First-principles data

clean NiAl(110) surface, ordered monolayer of the thiol C6H6S (R-SH → RS* + ½ H2, R = phenyl) by r2SCAN+rVV10 on rev-vdW-DF2 geometries (remark: not checked against measurements; a small difference, which magnifies errors) -> reaction energy per additional molecule as coverage goes from 3.46 to 4.33 nm⁻² (negative if favourable) -1.6 eV